| Crystal | System | Theory | Remark | Share of the named motion in the band [%] |
|---|---|---|---|---|
| amorphous SiO2 with a surface OH density of 4.1 nm⁻² | band of the bend of OH bonded to Si (the 4th highest in wavenumber of 4 such; 4 modes per cell) at the reacting site before the step O-H* + HfCl4 → O-HfCl3* + HCl, cell covering 1.5 square nanometres | r2SCAN+rVV10 | one small patch, and a learned potential made the glass | 67 |